Within B3LYP-D4/C-PCM with 12 explicit outer waters, aqueous [BiBr(H2O)7]²⁺ (dodecahedral, singlet) is found to have an average bond distance r(Bi–Br) of 2.952 Å, a d_avg(Bi–OH₂) of 2.570 Å, a number of H-bonds donated to outer-shell waters of 13 and a hydrogen-bond number NHB (donor: outer waters, acceptor: solute) of 8.